Er on La's site in rhombohedral LaAlO3 in R-3c was studied in DD-RSH-CAM (remark: this charge state isn't settled), where its nearest-neighbour distance dNN of Er (neighbour: O), charge +2 equals 2.32 Å, its displacement of Er from the lattice site in charge state +2 equals 0.33 Å, its nearest-neighbour distance dNN of Er (neighbour: O), charge 0 equals 2.38 Å and its displacement of Er from the lattice site in charge state 0 equals 0.07 Å.
Erbium on the tellurium site in alpha-TeO₂ in P4₁2₁2, #92 was studied in r2SCAN, where its nearest-neighbour distance dNN of Er (neighbour: O), charge +2 equals 2.20 Å, its displacement of Er from the lattice site in charge state +2 equals 0.88 Å, its nearest-neighbour distance dNN of Er (neighbour: O), charge +1 equals 2.18 Å, its displacement of Er from the lattice site in charge state +1 equals 0.63 Å, its nearest-neighbour distance dNN of Er (neighbour: O), charge -1 equals 2.13 Å and its displacement of Er from the lattice site in charge state -1 equals 0.29 Å.